Computed values

At the DFT-PBEsol level, substitutional Zn on the In site (site 4 of 4) in trigonal Au-Ag-In compound AuAgIn (space group P3m1) (1-in-16 replacement) shows a substitutional energy of -0.04 eV.
At the DFT-r2SCAN level, orthorhombic calcium yttrium oxide (CaY₂O₄) (space group Cmcm) shows a mass density of 4.734 g cm⁻³, an average distance from each atom to its closest neighbor of 2.253 Å, an a-axis length of 3.302 Å, a b-axis lattice constant of 11.00 Å, a length of lattice vector c of 10.89 Å and an average nearest-neighbor distance around Ca (CN = 6) of 2.492 Å.
According to DFT-HSE06, the (100) surface of ZrCo4Ge6 (space group I-42m) (9.2 Å film) has a computed VBM–CBM gap of 0.00 eV.
According to BLYP, tetragonal Ti-V-Ir compound Ti₂V₂Ir (space group I4/mmm) (remark: doubtful: it includes the strain energy of another functional's geometry) has a formation enthalpy of -0.46 eV atom⁻¹.
At the DFT-r2SCAN level, Ni substituting for Pt in CaLaPt4 (space group F-43m) (1 in 16) shows an a-axis length of 7.713 Å, an average nearest-neighbor distance at the 6-coordinate dopant site of 2.637 Å and a change in average atomic volume of -1.116 %.
According to DFT-r2SCAN, CuGaCl2I2 (space group P1) has an a-axis length of 6.077 Å, a b-axis lattice constant of 6.114 Å and a length of lattice vector c of 6.523 Å.
According to r2SCAN+D3(BJ)-ATM, As substituting for S (site 1 of 7) in Mg2Zn6S7Se (space group Pm) (1 in 14) has a substitutional energy of 2.81 eV.
At the DFT (LDA) level, substitutional W on the Zr site in tetragonal magnesium zirconium arsenide (MgZr₂As₂) (space group P4/mbm) (1-in-12 replacement) (remark: doubtful: it includes the strain energy of another functional's geometry) shows a substitutional energy of 3.08 eV.
At the HISS+SOC level, a (110) film of Zr₄NS (film thickness ca. 8 Å, Miller indices {100} in the underlying tetragonal lattice, Te substitution at the outermost S positions) shows a work function of 3.22 eV.
According to HISS, the monoclinic Hf-Co-Ni compound Hf₂CoNi₆ (001) surface (space group C2/m) (slab thickness = 17.8 Å) has a D(E) averaged from about 0.2 eV below to about 0.2 eV above EF of 0.314 states/eV per atom, a degree of spin polarisation around EF of 10.66 % and a largest on-site spin moment of 1.967 μB.
At the DFT-HSE06 level, the (010) surface of MgCdS2 (space group Pmmn) (10.6 Å film) shows a surface energy γ of 0.36 J/m².
According to PET-MAD-S 1.6 (machine-learned potential), Mg2NF (space group Fd-3m) has a formation enthalpy of -1.96 eV atom⁻¹.
At the DFT-r2SCAN level, a neutral Rh-on-Nb antisite (next to 2 Nb, 2 Rh and 4 Ta) in tetragonal Ta-Nb-Rh compound Ta₂Nb₅Rh (space group I4/mmm) (32 atoms/cell) shows an average outward relaxation of the first-neighbor shell around the defect of -0.005 Å and a maximum host-atom displacement of 0.087 Å.
According to DD-RSH-CAM, a neutral Hg interstitial in CsHgAlF6 (space group P312) (27-atom cell) has a computed largest energy gap near the Fermi level of 6.279 eV and a computed HOMO-LUMO gap of 6.279 eV.
At the DFT-HSE06 level, a neutral O vacancy (6-fold site) in NaYO2 (space group C2/c) (32-atom cell, from the pure elements) (remark: doubtful: it includes the strain energy of another functional's geometry) shows a defect formation enthalpy ΔHf of 6.73 eV.
At the DFT-HSE06 level, substitutional Cd on the Zn site (site 1 of 5) in triclinic HgZn₅S₄Se₂ (space group P1) (1-in-10 replacement) shows a computed largest energy gap near the Fermi level of 1.956 eV and a computed HOMO-LUMO gap of 1.956 eV.